Calculated properties

[HSE06 on r2SCAN geometries] InGaZnO4 with an amorphous structure, O atom (bonded to 1 In, 1 Ga and 1 Zn at 1.83 to 2.06 Å), quenched structure 5, no defects (remark: such values missed their lab check; a learned potential made the glass; the sign means little, as η is near 1): ¹⁷O quadrupolar coupling constant C_Q = -4.80 MHz
[HISS] 4H-carborundum, Se_C defect, at the h site of C, total magnetic moment 1 μ_B for q = +1 and 0 μ_B for q = 0 (remark: such values missed their lab check): E_rel (q = +1, from the q = 0 geometry) = 0.66 eV, Huang–Rhys S of the final charge state +1 after a vertical transition at the geometry of charge state 0 = 11, effective phonon energy ħΩ in charge state +1, along the +1/0 configuration coordinate = 56 meV, E_rel (q = 0, from the q = +1 geometry) = 0.44 eV, Huang–Rhys S of the final charge state 0 after a vertical transition at the geometry of charge state +1 = 6.9, effective phonon energy ħΩ in charge state 0, along the +1/0 configuration coordinate = 57 meV
[HSE06//r2SCAN+rVV10] initially bare Ge(100), with buckled dimers (p(2×2)), after adsorbing 6.3 O per nm², removal of one surface atom as Ge(g), 1.28 nm² cell (remark: not checked against measurements; a rebuilt layer, which a real surface needn't reach; an upper bound): removal energy of the most easily removed site found, with surface species providing any ligands = 4.74 eV
[HSE06+D3(BJ)//r2SCAN+rVV10] isolated Cu adatom on clean m-HfO2(-111) (remark: the same calculation in r2SCAN+rVV10 missed its lab check on metal adatoms): E_ad, free-atom reference (negative for exothermic adsorption) = -1.291 eV
[HSE06-D3(BJ)//r2SCAN+rVV10] GaAs(110) passivated with OH on Ga and H on As, one on each top-layer atom, reaction O-H* + MoO2Cl2 → O-MoO2Cl* + HCl (first ligand exchange), 1.35 nm² simulation cell (remark: not checked against measurements): binding energy before reaction (negative if bound) = -1.38 eV, E(separated products) − E(separated reactants) = -0.56 eV, reaction energy at the most stable site found, from separated reactants to separated products = -0.75 eV, reaction energy ΔE, separated reactants → adsorbed products (before desorption) = -0.78 eV, E_des of the gaseous product = 0.22 eV
[rev-vdW-DF2] N2 on an initially clean (100) surface of TiN, adsorbed as the whole molecule, 0.86 per square nanometre (remark: the program warned about an electronic state): shortest bond length between an N atom of the adsorbate and an Ti atom of the surface = 2.17 Å
[RPBE//rev-vdW-DF2] the reaction RhH* → Rh* + H* on Rh(111): energy barrier for the surface reaction from the adsorbed initial state = 0.28 eV
[r2SCAN] polar orthorhombic (Pca21) HfO2 with Ti on 3.12% of the cation sites, stress-free, one quasi-random Hf31TiO64 cell (remark: not checked against measurements): lattice parameter a = 5.244 Å, lattice parameter b = 5.020 Å, c-axis lattice constant = 5.053 Å
[r2SCAN+rVV10] glassy SiO2 of low density, one NH3 molecule, transition-state structure in the ring of 9 Si and 9 O forming one cell's limiting constriction, whose centre lies 2.8 Å from the nearest atom of the undistorted network, shortest contact 2.33 Å from guest H to host O (remark: the glass is a bond-switching model; one of the path's saddles is unconfirmed, so the barrier may be too low; a lower path may be missing; the top is approximate, as no saddle converged): highest harmonic vibrational wavenumber of the guest in the rigid glass = 3600 cm-1, 2nd highest harmonic vibrational wavenumber of the guest in the rigid glass = 3570 cm-1, 3rd highest harmonic frequency of the guest (host atoms fixed) = 3460 cm-1, harmonic wavenumber ν̃ of the 4th highest guest mode in a rigid glass matrix = 1650 cm-1, harmonic wavenumber ν̃ of the 5th highest guest mode in a rigid glass matrix = 1630 cm-1, harmonic wavenumber ν̃ of the 6th highest guest mode in a rigid glass matrix = 1070 cm-1
[PBEsol on HSE06 geometries] wurtzite AlN (P63mc), vacancy of Al, charge 0, spin 3/2, about C3v symmetry, nucleus: Al with 4 N at 1.86 to 1.91 Å, 3.13 Å from the atom with the most spin, mean of 3 alike (remark: the isotropic part lacks core polarization): ²⁷Al isotropic hyperfine coupling constant = -5.98 MHz, ²⁷Al dipolar hyperfine coupling b (A_∥ = a_iso + 2b) = 0.34 MHz
[r2SCAN-D4//ωB97X-D3(BJ)] gas-phase dissociation GaH2(NMe2) → GaH(NMe2) + H (remark: not checked against measurements): bond cleavage energy at 0 K = 3.37 eV
[r2SCAN+rVV10] bare Mo(110), reaction Si(OH)(OtBu)3 → Si(OtBu)3* + OH* (Si(OH)(OtBu)3 = tris(tert-butoxy)(hydroxy)silane), 1.12 nm² cell (remark: this method missed its lab check on barriers; crowded by its periodic images; the adsorbed molecule has a nearly broken bond): activation barrier relative to the adsorbed state = 0.04 eV